DFT results

crystal & symmetry & case & functional & remark & result \\
\hline
trisilylamine adsorbed on bare α-quartz SiO2(0001), closed by siloxane bridges & - & non-dissociative adsorption, θ = 0.70 nm⁻² & r2SCAN+rVV10 & not checked against measurements & energy of adsorption, negative when adsorption is favorable -0.42 eV \\
InAl7N8 & Cm & Au on Al's site, an ordered alloy, on the 4b site with 4 N neighbours at a mean 1.90 Å, with the pure elements as reservoirs & HSE06 & a lower state may be missing; not checked against measurements & E$_{f}$(q = +1, E$_{F}$ = E$_{VBM}$) 7.43 eV; E$_{f}$(q = 0, E$_{F}$ = E$_{VBM}$) 8.34 eV \\
acetic acid adsorbed on clean Rh(111) & - & non-dissociative adsorption, θ = 1.01 nm⁻² & r2SCAN+rVV10 & this method missed its lab check & energy of adsorption, negative when adsorption is favorable -1.01 eV \\
the gas-phase dissociation W(NtBu)2(NMe2)2⁻ → W(NtBu)(NMe2)2 + NtBu⁻ & - & - & ωB97M-V//ωB97X-D3(BJ) & not checked against measurements & fragmentation energy at 0 K 5.18 eV \\
an extra Sn atom in amorphous W4N & - & relaxed from the largest voids, mean over sites & PBEsol on r2SCAN geometries & the same calculation in r2SCAN missed its lab check; a learned potential made the glass; other atoms move most in some hops; single hops understate the barrier to diffusion & minimum migration energy for one hop 2.26 eV; solution energy at the transition state of the lowest-barrier hop (bulk Sn reference) 4.18 eV \\
beta-silicon nitride & P6$_{3}$/m & $\mathrm{Re_{Si}}$, total spin moment of 0 μB in the -1 charge state and 1 μB in the -2 charge state, with a metastable structure in the -2 charge state & r2SCAN & one charge is never the lowest (negative U) & generalized coordinate change ΔQ, charge states -1/-2 3.85 amu^½ Å; largest single-atom relaxation between charge states -1 and -2 0.26 angstrom \\
AlN (aluminum nitride) & F$\bar{4}$3m & three-layer twin on (111), both boundaries taken together & LDA on r2SCAN geometries & not checked against measurements & fault energy per unit area -159 mJ/m² \\
B in place of one Sc atom 0.2 Å below the Al/Sc-terminated Al3Sc(111) surface & - & B relaxes off the site & BEEF-vdW on rescaled rev-vdW-DF2 geometries & the same calculation in rev-vdW-DF2 missed its lab check on pure metals; metastable, as a structure with a displaced host atom lies lower & formation energy of substitutional B at the Sc site relative to BH$_{3}$(g) − 3/2 H$_{2}$(g) and Sc(s) 2.34 eV; energy change on moving the impurity to this site from an equivalent site 4.9 Å below the surface -0.66 eV \\
surface reaction TiI4(ads) + AlH3(ads) → AlH3I(ads) + TiI3(ads) on Al-terminated Al3Ti(110) & - & - & optB88-vdW//rev-vdW-DF2 & the same calculation in rev-vdW-DF2 missed its lab check; no saddle was found on the path & barrier along the proposed path, relative to the separately adsorbed reactants 0.54 eV \\
amorphous indium gallium oxide with an atomic In:Ga ratio of 1:1 & - & In atom (bonded to 5 O at 2.10 to 2.29 Å), non-defective cell, melt-quench realization 3 & LAK on r2SCAN geometries & such values missed their lab check, which had only other elements; a learned potential made the glass & C_Q(¹¹⁵In) 398 MHz \\
Si$_{2}$N$_{2}$O (disilicon dinitride oxide) & Cmc2$_{1}$ & $\mathrm{F_{O}}$-$\mathrm{v_{N}}$ complex, charge -1, spin 1/2, about C1 symmetry, nucleus: Si with 1 F at 1.68 Å, 2 N at 1.82 Å and 1 Si at 2.51 Å, with the most spin & r2SCAN on HSE06 geometries & - & Voronoi atomic spin population ρ 0.289 electrons \\
gas-phase dissociative ionization e⁻ + InCl3(PMe3) → InCl2(PMe3) + Cl⁺ + 2 e⁻ & - & - & ωB97M-V//ωB97X-D3(BJ) & not checked against measurements & 0 K thermochemical limit for the reaction 17.05 eV \\
the gas-phase dissociation ClO3⁻ → ClO2⁻ + O & - & - & ωB97M-V//ωB97X-D3(BJ) & not checked against measurements & fragmentation energy at 0 K 3.51 eV \\
4H-silicon carbide & - & $\mathrm{O_{C}}$-$\mathrm{O_{C}}$ complex, 4H polytype, charge -1, spin 1/2, on the hexagonal site of C and the hexagonal site of C, about C1 symmetry, nucleus: Si with 1 O at 1.67 Å, 2 C at 1.87 to 1.88 Å and 1 Si at 2.35 Å, 2.92 Å from the atom with the most spin & HSE06 & the isotropic part lacks core polarization & Fermi-contact hyperfine coupling a for silicon-29 -33.8 MHz; axial component b of the ²⁹Si hyperfine tensor (A∥ = a + 2b) -5.25 MHz \\
aqueous cleavage of the Si-C bond of Si(OH)3-CH2SiH3 (a cluster model of SiC or SiCO) by F⁻ with NH4⁺ & - & 3 more waters included explicitly, 1 mol dm⁻³ etchant with its components already associated, proceeds associatively & r2SCAN-D4/SMD//B3LYP-D4 & this method missed its lab check & largest free energy barrier at 25 °C measured from the reactants or any preceding minimum 127.8 kJ/mol; log10 of the pseudo-first-order Eyring rate constant per bond in s⁻¹ at 25 °C and 1 mol/L preassociated etchant -9.6 \\
gaseous RhCp(SMe2) & - & name: (cyclopentadienyl)(dimethyl sulfide)rhodium & PBE0-D3(BJ)//ωB97X-D3(BJ) & not checked against measurements; a ground state's spin is unsure & IE_v 6.01 eV; adiabatic ionization energy 5.75 eV; E(neutral) − E(anion) with both at the neutral equilibrium geometry 0.19 eV; electron affinity E(optimized neutral) − E(optimized anion) 0.63 eV \\